Simulation summary

With MACE-MPA-0 (machine-learned potential), we obtain for rhombohedral Cd2Be5Te7 (R3m) an average volume per atom of 26 Å³ per atom.